DFT results

formula, system, functional, bonded Ru–O distance [angstrom], length of the shortest ruthenium–ruthenium bond [angstrom], maximum Ru–Ru bond length [angstrom], length of the shortest ruthenium–carbon bond to the adsorbate [angstrom], longest Ru–C(ads) bond length [angstrom]
"Ru(0001)-p(2×2)-O (θ = 1/4, hcp sites)", "surface Ru atom (bonded to O and 9 Ru, and to 2 C of the adsorbate; 1.0 Å below the adsorbate-free surface's top heavy atom) beside intact adsorbed 3-hexyne, adsorbed at an areal density of 0.99/nm²", r2SCAN+rVV10, 2.04, 2.60, 2.84, 2.20, 2.21